Calculated properties

surface reaction Si2H6_ads → SiH3SiH2_ads + H_ads on Ru(0001) with 11.8 × 10¹⁴ cm⁻² of preadsorbed F, in-plane cell area 1.02 nm²; rev-vdW-DF2 (remark: this method missed its lab check on clean surfaces' barriers; the barrier may be too high, as the path starts above the reactants' lowest state; any barrier to entering the layer is left out; an earlier saddle may be higher); apparent activation energy relative to the gas-phase reactant -0.75 eV
NH3* → NH2* + H* on Ir(111) with 2.5 nm⁻² of preadsorbed N,N'-dimethylacetamidinate, 1.61 nm² cell, Me-amd: N,N'-dimethylacetamidinate; RPBE//rev-vdW-DF2 (remark: any barrier to entering the layer is left out); apparent activation energy relative to the gas-phase reactant 0.91 eV